Computed values

monoclinic Cd2 Mg4 O1 S1 Te4 (space group C2, no. 5) was studied in r2SCAN, where its average first-shell bond length around the Mg site equals 2.612 Å.